compound	symmetry	case	functional	remark	A$_{iso}$(¹⁷⁷Hf) [MHz]	dipolar ¹⁷⁷Hf hyperfine coupling constant T (A∥ = a$_{iso}$ + 2T) [MHz]
monoclinic HfO2	P21/c	Lu on Hf's site next to W on Hf's site, charge 0, spin 1/2, about C1 symmetry, nucleus: Hf with 7 O at 2.04 to 2.23 Å, 3.41 Å from the atom with the most spin	DD-PBE0 on HSE06 geometries	hardly checked against measurements for such a metal; the isotropic part lacks core polarization	26.8	0.97